{"formula": "ordered Sn0.25Si0.75O2", "sg": "P3m1", "xc": "MACE-MPA-0 (machine-learned potential)", "remark": "doubtful: the cell and its end members may not have kept one structure", "energy of mixing from SiO2 and SnO2 in the P63/mmc structure [meV/atom]": 67.38}
{"formula": "ordered Sn0.75Si0.25O2", "sg": "P3m1", "xc": "r2SCAN", "remark": "doubtful: the cell and its end members may not have kept one structure", "energy of mixing from SiO2 and SnO2 in the P63/mmc structure [meV/atom]": 47.19}